Simulation summary

MACE-MPA-0 (machine-learned potential) gives ordered Hf0.5Ti1.5Cu (P4mm, #99) an energy of formation of -0.11 eV per atom.

HSE06 gives the Y_In defect (11-fold site) in In3 Pd2 (P-3m1, #164) (1 out of 18) a substitution energy of -0.56 eV.

PBEsol gives an ordered Sr0.2Ca0.8S(100) slab (C2/m, #12) (11.6 Å thick film) a surface energy of 1.28 J/m².

AM05 predicts that a F5 K2 Na1 O1 Ti1(100) slab (I4mm, #107) (11.7 Å thick film) has an electron affinity of 2.54 eV.

r²SCAN+SOC gives a neutral Au vacancy in Sr2CaAu2 (P4/mbm) (40-atom cell, from the pure elements) (remark: doubtful: it includes the strain energy of another functional's geometry) a defect formation energy of 1.76 eV.

AM05 predicts that a Cu1 Pt1 Ta1 Zn1(110) slab (F-43m, #216) (17.4 Å thick film) (remark: doubtful: it includes the strain energy of another functional's geometry) has a surface energy of 2.45 J/m².

LDA predicts that the (110) surface of HfIrCoIn (F-43m) (6.7 Å film) (remark: doubtful: it includes the strain energy of another functional's geometry) has a surface energy of 1.94 J/m².

HSE03 predicts that a sheet of CdI2 (P-3m1) (4 layers) has a calculated band gap of 3.12 eV. In the lab, bulk CdI2 (phase not stated) shows a band gap of 3.5 eV.

rev-vdW-DF2 predicts that WCl4 (tungsten tetrachloride) (C2/m, #12) has a volume of 22.9 Å³ per atom.

PBEsol+DMFT predicts that As2 Ni1 Sr1 Ti1 (I-4m2, #119) has a calculated band gap of 0.00 eV.

HSE06 gives ordered Ge0.375Si0.625 (I-42m, #121) a calculated widest gap near the Fermi level of 1.109 eV and a calculated gap between filled and empty levels of 1.109 eV.

BEEF-vdW gives O8 Sr2 Zr3 (C2/m, #12) a mean electron mass of 1.35 electron masses.